Computed values

* cubic triniobium tin, under biaxial strain of -3% in the (110) plane, other dimensions fixed: r2SCAN meta-GGA ΔE vs. the undeformed cell 39.75 meV/atom, average in-plane stress (tensile positive) -12.87 GPa
* CH5NO2 (Pc), at 4 GPa: r2SCAN+D3(BJ) atomic volume 7 Å3/atom
* scheelite-type yttrium orthovanadate: r2SCAN meta-GGA hole effective mass m_h* harmonically averaged over directions 2.213 m0
* ilmenite nickel(II) titanate, P = 8 GPa: HLE17 (remark: doubtful) effective mass of electrons 2.78 m0
* MgLa2NbO6 (R-3): PBEsol+DMFT highest long-lived on-site d-electron moment in the paramagnetic (PM) phase 0.774 μB, maximum instantaneous local moment of a d shell 1.469 μB
* V3NbAl2N2 (P3m1): r2SCAN meta-GGA ΔE_f -0.9 eV per atom
* Pt4Ni5 (I4/m): EAM (force field) atomic volume 12 Å3/atom
* Ti2FePdSb2 (I-42d), P = 5 GPa: HSE06 hybrid DFT calculated minimum vertical band gap 1.394 eV
* Mn2Co5Pt (P4mm), (110) biaxial strain, ε = +1%: r2SCAN meta-GGA N(E) within ~0.2 eV of E_F 0.653 states/eV per atom, spin polarisation near the Fermi level -55.86 %, largest local spin magnetic moment μ_spin 3.670 μB
* LaIrGa2 (Cmcm): optB88-vdW calculated energy gap 0.0 eV
* Pb2RuBiO6 (Fm-3m): HSE03 largest local spin magnetic moment μ_spin 2.173 μB
* ZrGa12 (Fm-3m): HSE06 hybrid DFT calculated energy gap 0.0 eV
* Mn2NiIn3 (P4/mmm): DFT (PBEsol) calculated density 8.855 g/cm3, average distance from each atom to its closest neighbor 2.746 angstrom, a-axis lattice constant 3.001 angstrom, lattice constant c 10.68 angstrom, ⟨d_NN⟩ (In site, 12-fold coordination) 2.848 angstrom
* MgNbFeAl (F-43m), lattice parameters set to MgNbRuAl values: HSE06 hybrid DFT calculated minimum vertical band gap 1.522 eV, largest local spin magnetic moment μ_spin 0.001 μB
* ordered Sc2S0.5Se2.5 (C2/m): r2SCAN meta-GGA min. Sc–1NN distance 2.571 angstrom, d_max from Sc to its first coordination shell 2.779 angstrom
* LiFePb2O6 (I4/m): MACE-MPA-0 (machine-learned potential) (remark: without LO-TO splitting) highest-frequency Γ mode without LO–TO splitting 559 1/cm
* CsInSe (P4/nmm): rMS-RPBEl energy at which optical absorption first reaches 10 per micrometre 2.184 eV, spectral reflectance at 589 nm 27.15 %, refractive index n (λ = 589 nm) 3.112, imaginary refractive index (589 nm) 0.422, refractive index n (λ = 193 nm) 1.193, imaginary refractive index (193 nm) 1.069
* gamma-tungsten(VI) oxide: evGW@r2SCAN calculated energy gap 3.0 eV [experimental value: band gap = 2.76 eV]
* HfSnSe4 (P-3m1), (0001) biaxial strain, ε = -1%: r2SCAN+D3(BJ) frequency of the lowest Γ-point optical mode (negative values denote imaginary frequencies) 20.25 1/cm
* oxammite (C2H10N2O5), under biaxial strain of +2.4% in the (100) plane, other dimensions fixed: RS-DDH calculated minimum vertical band gap 7.614 eV
* EuPtAl2 (Cmcm): PET-OMat-S (machine-learned potential) bulk modulus 69 GPa
* ordered Ta0.5Nb0.5W3 (P4/mmm): r2SCAN meta-GGA a-axis lattice constant 4.522 angstrom, lattice constant c 6.400 angstrom, calculated density 17.47 g/cm3, average distance from each atom to its closest neighbor 2.769 angstrom
* C2H8N4O3 (P21/c), P = 1.5 GPa: rVV10 frequency of the lowest Γ-point optical mode (negative values denote imaginary frequencies) 60.95 1/cm
* NaBaHgSb (F-43m): HSE06 hybrid DFT bulk modulus 26 GPa